Computed values

When ordered Sc0.75Al0.25N [Cmmm] is calculated with MACE-MPA-0+D3(BJ) (machine-learned potential), the isotropic shear modulus μ (Hill approximation) is 162.4 GPa, the VRH Young's modulus is 396.8 GPa, the νH is 0.221, the aggregate compressional wave velocity VP is 10.27 km s⁻¹, the S-wave velocity of the polycrystalline material is 6.145 km s⁻¹ and the elastic Debye temperature θD is 924.1 K. When BaCaZr2O6 [Pmm2] is calculated with GGA-PBE, the isotropic shear modulus μ (Hill approximation) is 60.20 GPa, the VRH Young's modulus is 155.8 GPa, the νH is 0.294, the aggregate compressional wave velocity VP is 6.363 km s⁻¹ and the S-wave velocity of the polycrystalline material is 3.435 km s⁻¹. We ran MACE-MPA-0 (machine-learned potential) on HfWC2 [P4/mmm] (on the lattice of HfNbC2) and found that its isotropic shear modulus μ (Hill approximation) is 176.8 GPa, its VRH Young's modulus is 432.8 GPa, its elastic constant C11 is 513.9 GPa, its elastic constant C12 is 166.0 GPa, its elastic constant C13 is 122.2 GPa and its elastic constant C33 is 504.2 GPa. When IrNi3Si4 [R3] is calculated with PET-OMat-S (machine-learned potential), the isotropic shear modulus μ (Hill approximation) is 49.05 GPa, the VRH Young's modulus is 135.9 GPa, the elastic constant C11 is 251.5 GPa, the elastic constant C12 is 176.1 GPa, the elastic constant C13 is 154.7 GPa and the elastic constant C33 is 305.4 GPa. We ran GGA-PBEsol on ordered Ga0.25Al0.75As [Pmm2] and found that its isotropic shear modulus μ (Hill approximation) is 39.91 GPa, its VRH Young's modulus is 101.1 GPa, its νH is 0.266, its empirical-model Hv is 6.027 GPa and its aggregate compressional wave velocity VP is 5.551 km s⁻¹. When BiRuV2O6 [R3] is calculated with PET-OMat-S (machine-learned potential) (remark: not the ground state), the isotropic shear modulus μ (Hill approximation) is 38.96 GPa, the VRH Young's modulus is 107.9 GPa, the elastic constant C11 is 228.7 GPa, the elastic constant C12 is 156.1 GPa, the elastic constant C13 is 130.0 GPa and the elastic constant C33 is 161.5 GPa. When In3GaSe3S [P3m1] is calculated with PET-OMAD-S+D3(BJ) (machine-learned potential), the isotropic shear modulus μ (Hill approximation) is 19.20 GPa, the VRH Young's modulus is 49.03 GPa, the elastic constant C11 is 77.35 GPa, the elastic constant C12 is 28.84 GPa, the elastic constant C13 is 17.62 GPa and the elastic constant C33 is 54.44 GPa. We ran PET-OMAD-S (machine-learned potential) on W3Nb2 [Fmmm] and found that its isotropic shear modulus μ (Hill approximation) is 77.87 GPa, its VRH Young's modulus is 209.3 GPa, its νH is 0.344, its aggregate compressional wave velocity VP is 4.683 km s⁻¹, its S-wave velocity of the polycrystalline material is 2.283 km s⁻¹ and its elastic Debye temperature θD is 300.6 K. We ran PBE+D3(BJ) on 1T-HfS2 [P-3m1] and found that its isotropic shear modulus μ (Hill approximation) is 28.56 GPa, its VRH Young's modulus is 69.18 GPa, its elastic constant C11 is 145.2 GPa, its elastic constant C12 is 26.81 GPa and its elastic constant C13 is 8.51 GPa. When FeNi7 [Cmmm] is calculated with PET-OMat-S (machine-learned potential), the isotropic shear modulus μ (Hill approximation) is 96.11 GPa and the VRH Young's modulus is 245.4 GPa. We ran PET-MAD-S 1.6 (machine-learned potential) on V2W3N5 [P-6m2] and found that its isotropic shear modulus μ (Hill approximation) is 173.1 GPa, its VRH Young's modulus is 441.8 GPa, its elastic constant C11 is 572.4 GPa, its elastic constant C12 is 199.9 GPa, its elastic constant C13 is 180.1 GPa and its elastic constant C33 is 700.9 GPa. We ran PET-OMAD-S (machine-learned potential) on cubic cesium cadmium chloride [Pm-3m] and found that its isotropic shear modulus μ (Hill approximation) is 16.30 GPa, its VRH Young's modulus is 42.03 GPa, its elastic constant C11 is 63.18 GPa, its elastic constant C12 is 18.31 GPa, its elastic constant C44 is 13.13 GPa and its νH is 0.289.